Calculated properties

compound & functional & remark & result \\
\hline
the reaction RhCl(CO)2* + BH2* → Rh(CO)2* + BH2Cl* on Rh(111) & rev-vdW-DF2 & - & Rh–Cl distance in the transition state, breaking bond 2.55 angstrom; forming Cl-B bond distance at the TS 2.28 angstrom; rigid-slab imaginary frequency at the first-order saddle point, given as a positive number 119 cm⁻¹; net Bader charge on the adsorbate in the activated complex -0.40 e; ΔE_ZPE‡ for the forward reaction 0.00 eV \\
RhCl(CO)₂* + AlCl₂* -> Rh(CO)₂* + AlCl₃* on Al/Rh-terminated RhAl (110) & rev-vdW-DF2 & close to its periodic image, so may depend on the cell's size; the saddle is only one stage's, and another may be higher; DFT didn't follow the whole path & Rh–Cl distance in the transition state, breaking bond 4.37 angstrom; forming Cl-Al bond distance at the TS 2.26 angstrom; rigid-slab imaginary frequency at the first-order saddle point, given as a positive number 24 cm⁻¹; net Bader charge on the adsorbate in the activated complex -0.80 e; ΔE_ZPE‡ for the forward reaction 0.00 eV \\